{"compound": "Cr on W's site beside a vacancy of S in free-standing monolayer 2H-WS2", "method": "r2SCAN+rVV10", "remark": "not checked against measurements", "formation energy when neutral (from bcc Cr, bcc W and α-S) [eV]": 3.82}
{"compound": "monolayer H-terminated Si(111) (one H per top Si atom) after adsorbing 0.9 HF molecules per nm²", "system": "1.15 nm² cell", "method": "r2SCAN+rVV10", "remark": "a rebuilt layer, which a real surface needn't reach", "broken back-bond count per simulation cell": 1}
{"compound": "Rh(211) with adsorbed CHCHCHCCCHO", "method": "rev-vdW-DF2", "remark": "this method missed its lab check", "formation energy referenced to gas-phase CH4, H2O and H2 [eV]": 5.91}
{"compound": "the aqueous cleavage of the Si-Si bond of SiH2(OH)-SiF3 (a cluster model of silicon) by OH⁻", "system": "3 further explicit waters, etchant at 1 mol/L, associative path", "method": "LC-ωPBE-D3(BJ)/SMD//B3LYP-D4", "remark": "this method missed its lab check; the change with temperature is unreliable", "log10 of the pseudo-first-order Eyring rate constant per bond in s⁻¹ at 80 °C and 1 mol/L etchant": 5.4}
{"compound": "O_i close to the Si(001)–HfO2 boundary", "system": "3.5 Å into the Si from interface 1, the upper (001) face of Si against HfO2, bonded to 2 Si at charge 0", "method": "DFT-r2SCAN", "remark": "one site in one model; shallow levels aren't counted", "equilibrium charge state for any Fermi level position in the Si gap [e]": 0.00}
{"compound": "bare Mo(110) surface", "system": "MoCl5 adsorbed on a full inhibitor layer of imidazole (bound by imidazole → C3H3N2* + ½ H2; 5.9 per nm²), 1.54 nm² cell, gas at 10 Pa", "method": "transition-state theory on rev-vdW-DF2//r2SCAN+rVV10", "remark": "not checked against measurements; each molecule is taken to wait as the bound ion; the adsorbed precursor is ionized, so this holds only at about one per cell; with estimated vibrations", "log10 of the equilibrium fractional coverage of the molecular (non-dissociated) precursor state at 400 °C, ignoring its reactions": 0.0}
{"compound": "CCC(ads) → C2(ads) + C(ads) on θ-CuAl2(001) with Al termination", "method": "rev-vdW-DF2", "remark": "this method missed its lab check; the surface itself rearranges; a much lower path may exist", "activation energy from the adsorbed reactant [eV]": 1.35}
{"compound": "Hf substituted at the Ta position in non-crystalline Ta36Si14N50", "system": "mean over sites", "method": "PBEsol on r2SCAN geometries", "remark": "not checked against measurements; a learned potential made the glass; only 1 site gave a value; sites were chosen for an easy hop of the host's atom", "binding energy of the solute–V_Ta pair at neighbouring sites (positive = bound) [eV]": 0.51, "hopping barrier to a neighbouring vacant Ta site [eV]": 0.48, "vacancy-hop activation energy relative to Ta self-diffusion (migration barrier difference minus binding energy) [eV]": -1.02}
{"compound": "InGaZnO4 in non-crystalline form", "system": "one H2 molecule, at one cell's bottleneck, in a ring of 2 Ga, 1 In, 2 Zn and 5 O atoms, centred 1.55 Å from the nearest atom of the undisturbed glass, closest contact H to O 1.86 Å", "method": "r2SCAN+rVV10", "remark": "not checked against measurements; a learned potential made the glass; bonds of the glass change; for the intact gas, which may also react with the glass", "permeation barrier (highest point on the lowest-barrier path through the glass, relative to the free gas) [eV]": 1.74, "zero-point energy (ZPE) correction to the energy barrier for permeation [eV]": 0.17}
{"compound": "O vacancy with added S near the interface of SiO2 on Si3N4", "system": "0.2 Å into the amorphous Si3N4 from interface 1", "method": "DFT-HSE06", "remark": "one site in one model; not checked against measurements", "passivation reaction energy (negative if exothermic) exchanging atoms with orthorhombic S8 (Fermi level at mid-gap of amorphous Si3N4) [eV]": -1.26, "passivation reaction energy ΔE (reactant H2S, product H2, negative if exothermic), EF at amorphous Si3N4 midgap [eV]": -0.83}
{"compound": "gaseous NF2Cl", "system": "name: chlorodifluoroamine", "method": "ωB97X-D3(BJ)", "distance from the nitrogen centre to a ligand fluorine atom [angstrom]": 1.376, "N–Cl separation [angstrom]": 1.744, "θ_Cl-N-F [deg]": 105, "bond angle ∠(F–N–F) [deg]": 102}
{"compound": "K–Ca pair (neutral atoms, isolated)", "system": "lowest electronic state found, spin-unrestricted", "method": "scalar-relativistic r2SCAN", "⟨S²⟩ at 1.8 Å": 0.78, "⟨S²⟩ at 2 Å": 0.84, "⟨S²⟩ at 2.2 Å": 0.88, "⟨S²⟩ at 2.4 Å": 0.90, "⟨S²⟩ at 2.6 Å": 0.92, "⟨S²⟩ at 2.8 Å": 0.93}
{"compound": "unmodified (-111) face of monoclinic-phase HfO2", "system": "etch step *HfCl + HCl(g) → *HfCl-Cl + H (on 1 O) (HCl splitting its H-Cl bond; once the site has reacted with 1 HCl), 1.31 nm² cell", "method": "ωB97M-V//r2SCAN+rVV10", "remark": "not checked against measurements", "adsorption energy of the reactant in the initial state, negative when bound [eV]": -0.66}
{"compound": "HF attack on cluster-modeled low-k organosilicate (Si(CH3)3-OSiH3) in water with Si-O bond rupture", "system": "3 further explicit waters, etchant at 1 mol/L, associative path", "method": "LC-ωPBE-D3(BJ)/SMD//B3LYP-D4", "remark": "this method missed its lab check; in ωB97M-V/SMD it lies below a neighboring minimum, so is no barrier from that side", "Gibbs activation energy ΔG‡ of TS1 measured from the separate reactants (2 H transfers with formation of the Si-F bond, 25 °C) [kJ/mol]": 109.8, "Gibbs free energy ΔG at 25 °C of the second transition state, involving cleavage of the Si–O bond and 2 hydrogen transfers, referenced to infinitely separated reactants [kJ/mol]": 107.3}
{"compound": "monoclinic zirconium(IV) oxide", "system": "C substitutional on O, charge -1, spin 1/2, on the O site with 4 Zr at a mean 2.21 Å, about C1 symmetry, nucleus: O with 4 Zr at 2.16 to 2.25 Å, 2.69 Å from the atom with the most spin", "method": "DFT-HSE06", "remark": "this charge is never the stable one", "smallest-magnitude principal value of the ¹⁷O hyperfine tensor [MHz]": -3.94, "¹⁷O HFC principal value Aii (second largest in magnitude) [MHz]": -4.10, "largest-magnitude principal value of the ¹⁷O hyperfine tensor [MHz]": -19.0, "core correction A1c to the ¹⁷O Fermi-contact hyperfine coupling [MHz]": 3.65}
{"compound": "the reaction Ir(MeCp)(chd)* → Ir(chd)* + (MeCp)* on Ir(111) precovered with 5.0 O per nm²", "system": "1.61 nm² cell, chd: 1,3-cyclohexadiene", "method": "RPBE//rev-vdW-DF2", "remark": "the barrier may be too high, as the path starts above the reactants' lowest state; any barrier to entering the layer is left out; DFT didn't follow the whole path", "apparent activation barrier, referenced to the gas-phase reactant [eV]": 1.40}
{"compound": "substitutional Co–S vacancy complex, with Co at the Mo site, in freestanding monolayer 2H-MoS2", "method": "DFT-HSE06", "remark": "such values missed their lab check", "(+1/0) thermodynamic transition level above the valence band edge [eV]": 0.41, "(+1/0) thermodynamic transition level below the conduction band edge [eV]": 1.81, "position of the +1/0 defect transition level relative to E_vac [eV]": -5.96, "(0/−1) thermodynamic transition level above the valence band edge [eV]": 1.43, "(0/−1) thermodynamic transition level below the conduction band edge [eV]": 0.79, "position of the 0/-1 defect transition level relative to E_vac [eV]": -4.95}
{"compound": "strained Si0.25Ge0.75(001)-(2×1):H, lattice-matched in plane to Si (−3.0%), with the reaction site excluded from the H coverage", "system": "reaction Si2H6(g) → SiH3* + SiH3* (dissociative adsorption) at the two atoms of one dimer (bare Si and bare Si), 2.36 nm² cell", "method": "r2SCAN+rVV10", "remark": "this method missed its lab check on barriers; one random arrangement of the alloy", "Ea from the adsorbed state [eV]": 0.43, "ETS − E(separated reactants) [eV]": -0.04, "activation energy for the back reaction [eV]": 2.58, "energetic span δE, max(Ej − Ei) with state j after state i [eV]": 0.43}
{"compound": "the gas-phase ion-pair formation e⁻ + Mo(NtBu)2Br → Mo(NtBu)2⁺ + Br⁻ + e⁻", "method": "r2SCAN-D4//ωB97X-D3(BJ)", "remark": "not checked against measurements", "0 K thermochemical threshold energy [eV]": 7.04}
{"compound": "TiN(100) + 8.4 F/nm² (adsorbed on the bare surface)", "system": "reaction HF(g) → F(surface) + 1/2 H2(g), 0.71 nm² cell", "method": "r2SCAN+rVV10", "remark": "not checked against measurements", "coverage-averaged reaction energy, 0 → this coverage [eV]": -1.57}
{"compound": "Cl on O's site in amorphous Ga2O3", "system": "charge +1, as a chloride ion, with Cl bonded to Ga at 2.37 Å, Ga at 2.66 Å, Ga at 2.68 Å", "method": "DFT-r2SCAN", "remark": "a learned potential made the glass; a lower form of another sort isn't counted", "harmonic frequency of the defect's highest localized mode with the host clamped [cm^-1]": 264, "net charge on that Cl (Bader partitioning) [e]": -0.67}
{"compound": "a-In-Zn-O (cation ratio In:Zn = 1:5)", "system": "O atom (bonded to 1 In and 4 Zn; 3.87 Å from the defect) at an O vacancy holding one H (charge +1; as H on metal; the missing O was bonded to 3 In; nearest metals In at 2.1 Å, In at 2.2 Å, In at 2.9 Å, In at 3.5 Å and Zn at 3.6 Å)", "method": "DFT-r2SCAN", "remark": "not checked against measurements; a learned potential made the glass; without the cell's charged background, about 0.2 eV higher per unit of positive charge; with the core hole its sign may differ", "O 1s binding energy shift without final-state effects, relative to the O average in the defect-free film [eV]": 0.52, "O 1s BE shift (initial state only, same atom, defective minus pristine) [eV]": 0.16}
{"compound": "Cl substituting for Al at the metastable form of the coincidence interface of RuAl(110) with O-terminated α-quartz SiO2(0001)", "system": "one solute atom per 1.26 nm², matched at 10:6 surface cells, rotated by 0°, SiO2 strained by 1.1% and -1%", "method": "RPBE", "remark": "not checked against measurements; an idealized interface, with no sites tried inside the SiO2; the partner has distorted; the clean interface may be only metastable; the host has moments that may be an artifact; the interface was relaxed in a higher electronic state; the solute relaxes over 1 Å off that site", "energy change on moving the solute from a substitutional site in bulk RuAl to the most stable segregation site [eV]": -4.28}
{"compound": "β-Si3N4", "space_group": "P63/m", "system": "Mn on Si's site, charge 0, spin 3/2, about Cs symmetry, nucleus: N with 2 Si at 1.75 Å and 1 Mn at 1.80 Å, 1.8 Å from the atom with the most spin", "method": "DD-PBE0 on HSE06 geometries", "¹⁴N Fermi contact hyperfine constant [MHz]": -5.95, "b(¹⁴N) in A∥ = a + 2b [MHz]": -1.09, "¹⁴N nuclear quadrupole coupling constant [MHz]": -1.77, "Voronoi atomic spin population ρ [electrons]": -0.026}
{"compound": "second transition state in the aqueous cleavage of the Si-Br bond of Si(SiH3)3-Br (a cluster model of silicon after a halogen's etch) by water (helped by NH4⁺)", "system": "3 further explicit waters, etchant at 1 mol/L, associative path; at this point: Si-Br breaks and H transfer", "method": "ωB97M-V/SMD//B3LYP-D4", "Wiberg bond order between the central Si and the leaving Br": 0.23, "intrinsic atomic orbital (IAO) charge on the Si center [e]": 0.35, "net atomic charge of the leaving Br from IAO population analysis [e]": -0.66}
{"compound": "bare W(110) surface", "system": "reaction [C2H6N]* + HfI4 → I* + [C2H6N]HfI3 at a full inhibitor layer of bis(dimethylamino)dimethylsilane (bound by SiMe2(NMe2)2 → SiC4H12N* + C2H6N*; 1.3 per nm²), 1.48 nm² cell", "method": "r2SCAN+rVV10", "remark": "an unconfirmed saddle", "q_Bader of the reacting W atom at the transition state [e]": 0.00, "q_Bader of the reacting N atom at the transition state [e]": -1.18, "q_Bader of the reacting Hf atom at the transition state [e]": 1.97, "q_Bader of the reacting I atom at the transition state [e]": -0.52}
{"compound": "the reaction CH2C(CH2)O* + O* → CH2C(CH)O* + OH* on Ru(10-15)", "method": "r2SCAN+rVV10//rev-vdW-DF2", "remark": "the same calculation in rev-vdW-DF2 missed its lab check", "activation barrier from reactants adsorbed at infinite separation [eV]": 1.78}
{"compound": "quartz (silicon(IV) oxide)", "space_group": "P3221, no. 154", "system": "As substitutional on O, charge -1", "method": "DFT-r2SCAN", "remark": "such values missed their lab check", "initial-state O 1s core-level binding-energy shift relative to the perfect crystal (single atom 3.0 Å from the defect center, lower value of the 2 inequivalent sites at that distance) [eV]": -1.25, "initial-state ΔEB(O 1s) w.r.t. perfect crystal (one atom at r = 3.0 Å from defect center, higher-valued of 2 site types at this r) [eV]": -0.82, "initial-state O 1s core-level binding energy shift relative to the defect-free crystal for an atom 3.1 Å from the defect center (4th highest value among 4 inequivalent site types at that distance) [eV]": -1.21, "O 1s EB(defective) − EB(pristine), initial state only, single atom, 3rd highest value of 4 kinds of site at 3.1 Å from the defect centre [eV]": -1.11, "initial-state O 1s core-level shift (ΔBE) from pristine bulk for one atom in the shell 3.1 Å from the defect center, ranked 2nd of the shell's 4 site classes by decreasing value [eV]": -0.88, "initial-state O 1s core-level binding-energy shift relative to the perfect crystal (single atom 3.1 Å from the defect center, highest value among 4 inequivalent sites at that distance) [eV]": -0.81}
{"compound": "B3 aluminum monophosphide", "system": "Sb substitutional on Al", "method": "DFT-r2SCAN", "unpaired electron number in the q = +2 state": 0.0, "unpaired electron number in the q = +1 state": 1, "unpaired electron number in the q = 0 state": 0.0, "local magnetic moment on the Sb atom in charge state +1, within its PAW sphere [Bohr magnetons]": 0.11}
{"compound": "vanadium metal", "space_group": "Im-3m, no. 229", "system": "one nitrogen atom captured by a single vacancy, N next to 5 V", "method": "DFT-r2SCAN", "remark": "run without spin, though r2SCAN would give the crystal moments", "nearest N–V separation [angstrom]": 1.94, "N–vacancy distance (vacancy on the nearest ideal V site) [angstrom]": 1.47}
{"compound": "180° domain wall on the (11-20) plane in wurtzite GaP", "system": "the armchair inversion boundary, at +3% biaxial strain across the polar axis", "method": "DFT-r2SCAN", "remark": "not checked against measurements", "domain-wall energy [mJ/m²]": 231.6, "ΔE‡ for a one-step displacement of the whole domain wall, per wall area [mJ/m²]": 263.4, "polarization difference across the domain wall [μC cm⁻²]": 178.7}
{"compound": "cubic diamond (carbon)", "system": "substitutional Ge next to substitutional N, charge -1, atom: N with 2 C at 1.38 Å and 1 Ge at 1.71 Å, part of the defect", "method": "r2SCAN ΔSCF", "remark": "such values missed their lab check", "N 1s core-level binding energy shift relative to substitutional N on the C site in charge state +1 [eV]": -6.55, "initial-state term of ΔEB(N 1s) (reference: N on the C site, defect charge +1) [eV]": -7.07, "final-state relaxation contribution to the N 1s BE shift (reference: N on the C sublattice at charge +1) [eV]": 0.52}